Calculated properties

At the WC level, Zr4C3N [R-3m] (remark: doubtful: it includes the strain energy of another functional's geometry) shows an E_form of -1.3 eV per atom.
According to PBE, Pt3Cd3AlAs [Pmm2] (remark: doubtful: it includes the strain energy of another functional's geometry) has an E_form of -0.3 eV per atom.
According to PET-MAD-S 1.6 (machine-learned potential), WTiCs2Br6 [P-3m1] has an E_form of -1.3 eV per atom.
At the rSCAN level, WTa3Se8 [Cmmm] (remark: doubtful: it includes the strain energy of another functional's geometry) shows an E_form of -0.6 eV per atom.